DFT results

* Fe1 In1 O8 Ta2 (Cm): r²SCAN (remark: doubtful: two programs disagree under PBEsol) reflectance at 589 nm 15.39 %, refractive index at 589 nm 2.291, extinction coefficient at 589 nm 0.001, extinction coefficient at 193 nm 1.241
* B4 Hf1 Nb2 (Immm): GGA-PBEsol reflectance at 589 nm 50.42 %, refractive index at 589 nm 3.309, refractive index at 193 nm 1.919, extinction coefficient at 193 nm 1.923
* Ag1 Al1 S2 (P3m1), Ca on the Ag site (CaAg), 25% Ca doping: LAK reflectance at 589 nm 16.97 %, refractive index at 589 nm 2.393, extinction coefficient at 589 nm 0.126, refractive index at 193 nm 2.745, extinction coefficient at 193 nm 1.621
* Ca3 Ge5 P6 Sn1 (Cm): rev-vdW-DF2 reflectance at 589 nm 47.34 %, refractive index at 589 nm 4.857, extinction coefficient at 589 nm 1.609, refractive index at 193 nm 0.651, extinction coefficient at 193 nm 2.125